Computed values

## AuCu$_2$Sn$_4$ [R-3m, no. 166], (10-11) facet, 11.2 Å thick film
r2SCAN results
workfunction: 4.32 eV

## ordered Mg$_{1.5}$Cd$_{0.5}$Ge [Pn-3m, no. 224]
PBEsol results
E$_{form}$: -0.19 eV atom⁻¹

## HfNb2C3 [P-3m1], W substituting for Nb, 1 in 8
r2SCAN+SOC results
DOS within ~0.4 eV of E$_F$: 0.297 states/eV per atom

## CdSb$_2$ [P-3m1, no. 164]
HSE06 results
remark: doubtful
mean Fermi velocity ⟨v$_F$⟩: 9.342 10⁵ m/s